GeSnO2 (P4mm), on the lattice of CdSnO2
functional: r2SCAN+rVV10
mean distance to the nearest neighbour: 2.173 Å
mean distance from the Ge site to its 4 nearest neighbours: 2.148 Å

Ge3Si3P4As2, sheet, +1% biaxial strain in its plane
functional: GGA-PBEsol
mean distance to the nearest neighbour: 2.326 Å
height between the outermost atoms: 4.940 Å
shortest distance from Si to its first shell of neighbours: 2.265 Å
longest distance from Si to its first shell of neighbours: 2.415 Å

Cu$_2$Rb$_2$Cl$_3$Br$_3$ (Cm, no. 8), in the unit cell of Cs$_2$Cu$_2$Cl$_3$Br$_3$
functional: GGA-PBEsol
mean distance to the nearest neighbour: 2.593 Å
mean distance from the Rb site to its first shell of neighbours: 3.850 Å

TaAgCs$_2$S$_4$ (Fddd, no. 70), +3% strain along [100], no Poisson relaxation
functional: GGA-PBEsol
mean distance to the nearest neighbour: 2.646 Å
shortest distance from S to its first shell of neighbours: 2.289 Å
longest distance from S to its first shell of neighbours: 2.543 Å